Computed values

PBEsol ΔSCF on r2SCAN+rVV10 geometries gives a C atom (in C13H17HfO; bonded to 3 H and O) of reacted Hf(MeCp)2Me(OMe) (split into C13H17HfO (on O) and CH3 (on Cu)) on bare Cu2O(111) (coverage 0.81 per nm²) (remark: its lab check passed, but had no case like this; another termination may be more stable; the surface is metastable, as it has a lower form; includes a rearrangement of the slab; other products may be lower) a core-level C 1s binding energy (from the vacuum level of the adsorbate-free surface, calibrated to one measured line) of 291.30 eV. rev-vdW-DF2 predicts that the reaction 2/3 Rh(s) + Rh(hfac)(CO)2(g) → 5/3 RhF3(s) + 5 C(s) + 2 CO2(g) + HF(g) (hfac: hexafluoroacetylacetonate) (remark: this method missed its lab check, putting depositions too far uphill) has an electronic reaction energy of -2.34 eV, a reaction free energy with each gas at 1 bar (200 °C) of -3.23 eV, a reaction free energy with each gas at 1 bar (300 °C) of -3.40 eV and a reaction free energy with each gas at 1 bar (400 °C) of -3.56 eV. r2SCAN on r2SCAN+rVV10 geometries predicts that a surface Zr atom (bonded to 6 O, and to N of the adsorbate; 1.2 Å below the adsorbate-free surface's top heavy atom) beside the adsorbed product of the step O-H* + SiH(NMe2)3 → O-SiH(NMe2)2* + HNMe2 on monoclinic ZrO2(-111) hydroxylated to 4.5 bridged OH groups/nm² (areal coverage of 0.75 per square nanometer) (remark: the product may have lower forms) has a Bader charge of Zr (ground state) of 2.66 e and a Bader charge of Zr (with the core hole, counting its charge) of 2.67 e. PBE0-D3(BJ)/SMD//B3LYP-D4 gives the aqueous ScCl2(H2O)-OSc(OH)2(H2O) + H3PO4 reaction (Sc–O cleavage, Sc2O3 cluster model) (explicit solvation by 3 further H2O, 1 mol dm⁻³ etchant, mechanism in which the metal first coordinates the new ligand) (remark: this method missed its lab check; includes the metal's uptake of water; the metal may hold too few waters; forms with a further bridge, which can be much lower, were left out) a Gibbs energy of the reactant complex relative to the separated reactants (25 °C) of -101.4 kJ/mol, a Gibbs energy of the first transition state relative to the separated reactants (Sc-O forms, 25 °C) of -88.5 kJ/mol, a Gibbs energy of the first intermediate relative to the separated reactants (with the bond whole and a new group other than water on the metal, 25 °C) of -139.6 kJ/mol, a Gibbs energy of the second intermediate relative to the separated reactants (with the bond whole and a new group other than water on the metal, 25 °C) of -111.2 kJ/mol, a Gibbs energy of the third transition state relative to the separated reactants (Sc-O breaks, 25 °C) of -101.3 kJ/mol and a Gibbs energy of the product complex relative to the separated reactants (25 °C) of -117.2 kJ/mol. r2SCAN+rVV10 on rev-vdW-DF2 geometries gives an ordered monolayer of the thiol C12H23F3S (R-SH → RS* + H*, R = 12,12,12-trifluorododecyl, H* on a surface anion) on uncovered (110) surface of TiO2 with the rutile structure (remark: not checked against measurements; sensitive to the slab's thickness; a small difference, which magnifies errors; at one density or more, not every molecule is bonded to the surface; at one density or more, protons moved, so the layer isn't quite the equation's product) a reaction energy per added molecule (on going from 3.49 to 3.92 per nm², negative if favourable) of -0.5 eV. LAK ΔSCF on r2SCAN geometries gives an In atom (with a share of the trapped electrons; neighbours O at 2.20, 2.21, 2.28, 2.36 and 2.38 Å; nearest metal In at 2.85 Å; 2.12 Å from the defect) at an O vacancy holding one H (charge -1; as H on metal; the missing O was bonded to 2 In and 2 Zn; nearest metals In at 2.0 Å, Zn at 2.0 Å, In at 2.1 Å, Zn at 2.3 Å and Ga at 3.4 Å) in amorphous phase of In-Ga-Zn-O with 2:1:2 cation stoichiometry (remark: not checked against measurements; a learned potential made the glass; it may ionize in a larger cell; metals trap two of the electrons, and in HSE06 such forms are almost never as stable as charge +1; without the cell's charged background, about 0.2 eV higher per unit of positive charge) a core-level In 3d binding-energy shift (relative to its element's mean in the defect-free film) of -0.36 eV. r²SCAN gives an O atom (bonded to 4 Zn; 3.47 Å from the defect) at an O vacancy (charge +2; the missing O was bonded to 1 In and 3 Zn; nearest metals Zn at 1.7 Å, Zn at 1.9 Å, Zn at 2.5 Å, In at 2.7 Å and Zn at 3.3 Å) in amorphous indium zinc oxide with an atomic In:Zn ratio of 1:5 (remark: such values missed their lab check; a learned potential made the glass; includes a lasting rearrangement of the glass) a quadrupole coupling C_Q of ¹⁷O of 2.83 MHz and a field-gradient asymmetry η of 0.66. RPBE//rev-vdW-DF2 predicts that the reaction PF3* → PF2* + F* on Co/Si-terminated CoSi2(110) has an activation barrier from the adsorbed reactant of 0.99 eV and an energy of the transition state relative to the gas-phase reactant of 0.05 eV. r²SCAN gives TaAl3 in I4/mmm (D022 structure, under a constant hydrostatic tension of 2 GPa, in shear on (001) along [010], other stresses relaxed, stress and strain counted from the hydrostatic state) a distance between the Ta-Al neighbours that the load stretches most (at 17.5% shear strain) of 3.244 Å. r2SCAN ΔSCF gives the Mg-C pair (Mg_B–C_N) in hexagonal BN (at the measured lattice, charge 0, atom: B with 2 N at 1.42 to 1.47 Å and 1 C at 1.47 Å, 1.5 Å from the defect) (remark: such values missed their lab check, which had only other elements) a core-level B 1s binding-energy shift (relative to the perfect crystal) of -1.01 eV, an initial-state part of the B 1s shift (relative to the perfect crystal) of -0.66 eV and a final-state (screening) part of the B 1s shift (relative to the perfect crystal) of -0.35 eV. r²SCAN gives Ag_Al at the Σ3 (111)[1-10] STGB in CsCl-type RuAl (1 solute atom per 0.62 nm²) (remark: not checked against measurements; the fracture surfaces are metastable) a Rice-Wang change in the work of separation per solute atom (negative if embrittling) (solute at its most stable site on either fracture surface) of -0.91 eV, a change in the work of separation per area (solute at its most stable site on either fracture surface) of -0.24 J/m² and a free-surface segregation energy from a substitutional site in bulk RuAl (negative if bound) (solute at its most stable site on either fracture surface) of -2.24 eV. ωB97M-V/SMD//B3LYP-D4 gives the third transition state for cleavage of the Si-Ge bond of SiH(OH)2-GeH3, a cluster model of SiGe, by HF2⁻ in the presence of NH4⁺ in aqueous solution (3 further explicit waters, etchant at 1 mol/L, its parts already together, associative path; at this point: H transfer) an intrinsic atomic orbital charge on the central Si of 1.73 e and an intrinsic atomic orbital charge on the leaving Ge of -0.16 e. LAK on r2SCAN geometries predicts that an O atom (bonded to 1 In and 3 Zn at 1.90 to 2.28 Å) in amorphous In-Zn oxide (In:Zn = 5:1) (defect-free, quenched sample 3) (remark: such values missed their lab check; a learned potential made the glass) has a quadrupole coupling C_Q of ¹⁷O of 1.91 MHz. LC-ωPBE-D3(BJ)/SMD//B3LYP-D4 with no outer waters gives the aqueous conversion of [Ba(C4H5O6)(H2O)8]⁺ (tricapped trigonal prismatic, singlet, ligand bound by 1 carboxyl O, protonated at alcohol O ×2 and carboxyl O) to [Ba(C4H5O6)(H2O)6]⁺ (tricapped trigonal prismatic, singlet, ligand bound by 2 alcohol OH and 1 carboxyl O, protonated at carboxyl O and coordinated alcohol O ×2) (balanced by liquid water; ligand, in any protonation state: L-tartrate) (remark: not checked against measurements) a standard Gibbs energy change at 25 °C of 0.0 kJ/mol. G0W0@ωB97X-D3(BJ)//ωB97X-D3(BJ) gives gaseous MoCl4(OEt) (name: tetrachloro(ethoxo)molybdenum) (remark: not checked against measurements) a binding energy of occupied level 25 (counted from the highest, with levels of like energy grouped) of 24.4 eV, a binding energy of occupied level 26 (counted from the highest, with levels of like energy grouped) of 25.0 eV, a binding energy of occupied level 27 (counted from the highest, with levels of like energy grouped) of 25.0 eV and a binding energy of occupied level 28 (counted from the highest, with levels of like energy grouped) of 32.1 eV. PBEsol predicts that the band of the wag of GeH2 bonded to Ge and Si (mixed with the twist of GeH2 bonded to Ge and Si; bend of SiH bonded to three Si; one mode per cell) at the reacting site after the step Ge2H6(g) → Ge2H5* + H* (at the two atoms of one dimer (bare Si and bare Si)) on H/Si(001)-(2×1) (fully covered apart from the reacting sites) (cell covering 2.4 square nanometres) (remark: not checked against measurements; the product may have lower forms) has an infrared intensity (per cell, field normal to the surface) of 18 km/mol.